First-principles data

At the HSE level, a nearest-neighbor Zn_Al–Mg_Al pair in alpha-aluminium oxide (space group No. 167) (charge 0, spin 1, about C1 symmetry, nucleus: Mg with 6 O at 1.93 to 2.07 Å, part of the defect, 1.99 Å from the atom with the most spin) shows a ²⁵Mg nuclear quadrupole coupling constant of -4.59 MHz, a η_EFG of 0.68, a ∫(ρ↑ − ρ↓) dV over the atom's Voronoi cell of -0.004 electrons, an atomic s spin population ρ_s (PAW sphere) of -0.002 electrons and a p-orbital spin population in the atom's PAW sphere of -0.001 electrons.

At the PBEsol on HSE06 geometries level, a nearest-neighbor Mg_Si–B_Si pair in 4H-silicon carbide (4H polytype, charge -2, spin 1/2, on the quasi-cubic site of Si and the quasi-cubic site of Si, about C1 symmetry, nucleus: Mg with 4 C at 2.07 to 2.20 Å, part of the defect, 2.2 Å from the atom with the most spin) shows a ²⁵Mg nuclear quadrupole coupling constant of 11.9 MHz and a ∫(ρ↑ − ρ↓) dV over the atom's Voronoi cell of 0.056 electrons.

According to HSE, a nearest-neighbor Ta_Hf–Mg_Hf pair in o-hafnium dioxide (space group No. 29) (charge 0, spin 1/2, about C1 symmetry, nucleus: Mg with 7 O at 2.10 to 2.44 Å, part of the defect, 2.1 Å from the atom with the most spin) (remark: this charge is never the stable one; the electron may be partly the host's own) has a ²⁵Mg nuclear quadrupole coupling constant of 8.46 MHz, a η_EFG of 0.35, a ∫(ρ↑ − ρ↓) dV over the atom's Voronoi cell of -0.005 electrons, an atomic s spin population ρ_s (PAW sphere) of -0.001 electrons and a p-orbital spin population in the atom's PAW sphere of -0.001 electrons.

According to HSE, a nearest-neighbor H_i–B_Mg pair in periclase (magnesia) (charge +1, spin 1/2, about Cs symmetry, nucleus: Mg with 6 O at 2.07 to 2.12 Å, 4.69 Å from the atom with the most spin) (remark: this charge is never the stable one) has a ²⁵Mg nuclear quadrupole coupling constant of 2.89 MHz, a η_EFG of 0.05, a ∫(ρ↑ − ρ↓) dV over the atom's Voronoi cell of 0.013 electrons, an atomic s spin population ρ_s (PAW sphere) of 0.003 electrons, a p-orbital spin population in the atom's PAW sphere of 0.003 electrons and a d-orbital spin population in the atom's PAW sphere of 0.001 electrons.

At the r2SCAN on HSE06 geometries level, Mg on C's site next to O on C's site in C (space group Fd-3m) (charge +1, spin 3/2, about Cs symmetry, nucleus: Mg with 1 O at 1.72 Å and 10 C at 1.87 to 2.58 Å, part of the defect, 2.35 Å from the atom with the most spin) (remark: the ground state is unsure) shows a ²⁵Mg nuclear quadrupole coupling constant of -22.8 MHz and a ∫(ρ↑ − ρ↓) dV over the atom's Voronoi cell of 0.125 electrons.

According to DD-PBE0 on HSE06 geometries, F on O's site next to Mg on Ti's site in anatase TiO2 (space group I41/amd) (charge 0, spin 1/2, about C2v symmetry, nucleus: Mg with 5 O at 2.03 to 2.17 Å and 1 F at 2.08 Å, part of the defect, 2.17 Å from the atom with the most spin) (remark: this charge is never the stable one) has a ²⁵Mg nuclear quadrupole coupling constant of 6.61 MHz and a ∫(ρ↑ − ρ↓) dV over the atom's Voronoi cell of -0.001 electrons.

According to r2SCAN on HSE06 geometries, a nearest-neighbor N_B–Mg_B pair in h-boron nitride (at the measured lattice, charge 0, spin 1/2, about C1 symmetry, nucleus: Mg with 4 N at 1.88 to 2.20 Å, part of the defect, 2.83 Å from the atom with the most spin) has a ²⁵Mg nuclear quadrupole coupling constant of 8.86 MHz and a ∫(ρ↑ − ρ↓) dV over the atom's Voronoi cell of 0.012 electrons.

According to HSE, Mg on Si's site next to Mg on Si's site in α-quartz SiO2 (space group P3221) (charge -1, spin 1/2, about C1 symmetry, nucleus: Mg with 4 O at 1.84 to 2.20 Å, part of the defect, 4.64 Å from the atom with the most spin) has a ²⁵Mg nuclear quadrupole coupling constant of 13.2 MHz, a η_EFG of 0.73 and a ∫(ρ↑ − ρ↓) dV over the atom's Voronoi cell of 0.000 electrons.

According to HSE, Li on Zn's site next to Mg on Zn's site in InGaZnO4 (space group P2/m) (Ga and Zn ordered in rows, charge +1, spin 1, about Cs symmetry, nucleus: Mg with 5 O at 1.97 to 2.17 Å, part of the defect, 4.11 Å from the atom with the most spin) has a ²⁵Mg nuclear quadrupole coupling constant of -2.24 MHz, a η_EFG of 0.74 and a ∫(ρ↑ − ρ↓) dV over the atom's Voronoi cell of 0.000 electrons.

At the DD-PBE0 on HSE06 geometries level, a nearest-neighbor Mg_Si–Hf_Si pair in β-silicon nitride (space group No. 176) (charge -1, spin 1/2, about Cs symmetry, nucleus: Mg with 4 N at 1.90 to 2.01 Å, part of the defect, 2.01 Å from the atom with the most spin) (remark: the sign means little, as η is near 1) shows a ²⁵Mg nuclear quadrupole coupling constant of 13.7 MHz.

At the HSE level, a nearest-neighbor Ga_i–Mg_Ga pair in β-gallia (space group No. 12) (charge +1, spin 1/2, on the Ga site with 6 O at a mean 2.00 Å, about C1 symmetry, nucleus: Mg with 6 O at 2.01 to 2.17 Å, part of the defect, 3.22 Å from the atom with the most spin) (remark: this charge is never the stable one; the sign means little, as η is near 1) shows a ²⁵Mg nuclear quadrupole coupling constant of -2.75 MHz and a η_EFG of 0.90.